Computed values

[DFT (r2SCAN)] BiAgOTe (P4/nmm): rms thermal displacement of Ag atoms parallel to c at 298 K = 0.131 Å, rms thermal displacement of Ag atoms normal to the c axis at 298 K = 0.130 Å, rms thermal displacement of Bi atoms parallel to c at 298 K = 0.108 Å, rms thermal displacement of Bi atoms normal to the c axis at 298 K = 0.150 Å, rms thermal displacement of O atoms parallel to c at 298 K = 0.099 Å, rms thermal displacement of O atoms normal to the c axis at 298 K = 0.098 Å
[DFT (r2SCAN)] SnMnLi2S4 (Pc), for T = 300 K: lattice thermal conductivity κL in the a direction = 8.0 W/mK, b-axis lattice thermal conductivity = 6.2 W/mK, phonon thermal conductivity parallel to c = 7.0 W/mK
[r²SCAN+rVV10] GaRbS2 (C2/c): phonon free energy at 50 K = 33 meV/atom, phonon free energy at 100 K = 29 meV/atom, phonon free energy at 200 K = 8 meV/atom, phonon free energy at 298 K = -23 meV/atom, phonon free energy at 600 K = -160 meV/atom, phonon free energy at 1000 K = -401 meV/atom
[DFT (r2SCAN)] Zn2BaSi2 (I4/mmm): thermal expansion coefficient along the a axis at 300 K = 18.2 10⁻⁶/K, b-axis CTE at 300 K = 18.2 10⁻⁶/K, axial thermal expansivity αc at 300 K = 9.9 10⁻⁶/K
[DFT (r2SCAN)] LaZnAl11O19 (P63mc), at 600 K: phonon frequency below which 50% of the heat is carried = 121 cm^-1, phonon frequency below which 90% of the heat is carried = 345 cm^-1
[r²SCAN and r²SCAN+rVV10] AlGaSeS (P3m1): static εr = 8.0
[DFT (r2SCAN)] Bi2Sr2O5 (P2_1/m), for T = 600 K: cubic anharmonic force as a percentage of the harmonic force at classical thermal displacements = 27, 100 × τ_4ph⁻¹/τ_total⁻¹ for heat-carrying modes = 12, percent of lattice heat conduction due to interband phonon tunneling = 19
[r²SCAN+U] TaMnBa2O6 (I4/mmm): rms thermal displacement of Ba atoms parallel to c at 298 K = 0.078 Å, rms thermal displacement of Ba atoms normal to the c axis at 298 K = 0.072 Å, rms thermal displacement of Mn atoms parallel to c at 298 K = 0.085 Å, rms thermal displacement of Mn atoms normal to the c axis at 298 K = 0.052 Å, rms thermal displacement of Ta atoms parallel to c at 298 K = 0.055 Å, rms thermal displacement of Ta atoms normal to the c axis at 298 K = 0.053 Å
[r²SCAN + spin-orbit coupling] IrSnCuS4 (Imma), electron transport (remark: The undoped crystal's own electrons and holes change the coefficient by 10 μV/K or more up to 10¹⁸ per cm³ at 900 K, and the second set's often at heavier doping and lower temperature too. Those values hang on the gap, and on giving electrons and holes the same relaxation time. r2SCAN usually makes a gap too narrow. HSE06 gives these bands a gap of 1.54 eV): maximum PF/τ at 300 K with a Seebeck coefficient of at least 100 μV/K in magnitude = 2.8 ×10¹⁰ W/(m K² s), maximum PF/τ at 600 K with a Seebeck coefficient of at least 100 μV/K in magnitude = 24 ×10¹⁰ W/(m K² s)
[r²SCAN + spin-orbit coupling] La4N2S3 (C2/m), electron transport: S (900 K, doping 1e+18 cm⁻³) = -669 uV/K, S (900 K, doping 1e+19 cm⁻³) = -471 uV/K, S (900 K, doping 1e+20 cm⁻³) = -273 uV/K, S (900 K, doping 1e+21 cm⁻³) = -83 uV/K
[r²SCAN+U] FeTa2O6 (P42/mnm): combined compliance S11 + S12 (0 K) = 3.27 1/TPa, compliance coefficient S13 (0 K) = -1.39 1/TPa, compliance coefficient S33 (0 K) = 4.01 1/TPa
[r²SCAN+rVV10 and r²SCAN] Ba2MgBi2 (Cmc21): maximum longitudinal piezoelectric coefficient e33* = 0.48 C/m2, highest longitudinal piezoelectric charge constant d = 26.2 pC/N, maximum shear piezoelectric response d_shear = 37.7 pC/N, absolute value of the hydrostatic piezoelectric charge coefficient = 5.3 pC/N, maximum longitudinal piezoelectric voltage coefficient = 163 mV m/N, largest squared thickness coupling factor = 4.4 %